interstitially dissolved hydrogen at the asymmetric 70° boundary between (10 -6 -4 1) and (8 -6 -2 -9) facing planes in hcp ruthenium, site ranked 14 of 112 by stability with a machine-learned interatomic potential (1 = most stable), 0.99 solute atoms/nm² by RPBE (remark: not checked against measurements) => binding energy relative to the solute's most stable bulk Ru site, negative when bound -0.25 eV